With WC, we obtain for BeZnSe₂ [P4̄m2] (+1% uniaxial strain along [001]) a theoretical band gap of 2.2 eV.

With HSE06 hybrid DFT, we obtain for LaAuGa₃ [I4mm] (on the lattice of LaNiGa3) a theoretical band gap of 0.0 eV.

With r2SCAN meta-GGA, we obtain for La2Sb [P4/nmm] a theoretical band gap of 0.0 eV. When La2Sb (I4/mmm) is measured, the band gap is 0 eV (a metal, no gap).

Calculations on MgIn₂SnAs₄ [I4̄2m] with PBE0+SOC yield a theoretical band gap of 1.3 eV.

With DFT-LDA, we obtain for Sr4SeTe3 [Cmmm] (on the lattice of Ca4SeTe3) a theoretical band gap of 0.9 eV.

Calculations on KGeP [R3m] with DFT-LDA yield a theoretical band gap of 0.6 eV.

With CAM-B3LYP, we obtain for BeCdSn₂P₄ [I4̄] a theoretical band gap of 4.0 eV.

With OFR2, we obtain for Ru3Ir [P-6m2] a theoretical band gap of 0.0 eV.

Calculations on copper(II) sulfide [P6₃mc] with AM05 yield a theoretical band gap of 0.0 eV.

Calculations on Ca2CuZn3 [R-3m] with HSEsol+SOC yield a theoretical band gap of 0.0 eV.

Calculations on W3Ta [Pm-3n] with HSEsol yield a theoretical band gap of 0.0 eV.

Calculations on AgAlCOCl4 [P-1] with HSE06+D3(BJ) yield a theoretical band gap of 5.8 eV.